First-principles data

Within r2SCAN meta-GGA, Mg5NpN5 (C2/m, no. 12) is found to have a m_e* along b of 1.5 mₑ, an electron effective mass in a direction tilted 9 degrees from the perpendicular to the ab plane of 9.7 mₑ and an electron effective mass at 9° from the a axis of 13 mₑ. Within r2SCAN meta-GGA, NaPr3Ge4O13 (P-1, no. 2) is found to have an effective mass m_n* for electrons 10° away from the c axis of 0.43 mₑ, a m_e* at 17° from the (010) plane normal of 0.46 mₑ and an electron effective mass at 14° from the a axis of 0.48 mₑ. Within r2SCAN meta-GGA, AgPd(IO3)3 (P-1, no. 2) is found to have an electron effective mass at 8° from the a axis of 2.2 mₑ and an effective electron mass along a direction 2° from [010] of 6.2 mₑ. Mg2BN2Br (C2/c, no. 15) was studied in r2SCAN meta-GGA, where its m_e* along b equals 0.33 mₑ, its electron effective mass in a direction tilted 6 degrees from the perpendicular to the ab plane equals 0.34 mₑ and its electron effective mass at 6° from the a axis equals 0.41 mₑ.